Calculated properties

GeO4Si(010) surface (space group P21/c), 8.7 Å thick / PBE / γ_surf 0.82 J/m²